DFT results

At the MS0 level, the (100) facet of MoTa (C2/m, monoclinic) (t_film = 4.0 Å) shows a density of states within about 0.2 eV of the Fermi level of 1.169 states/eV per atom.